First-principles data

Within r2SCAN+rVV10, Gd2Y3P4 (P-3m1) is found to have a site magnetic moment (max.) of 7.29 μB, a saturation magnetisation μ_0M_s of 0.00 T, a magnitude of the spin polarisation P at the Fermi energy of 0.0 % and an energetic preference for ferromagnetism over the lowest-lying alternative ordering of -18.2 meV per magnetic atom.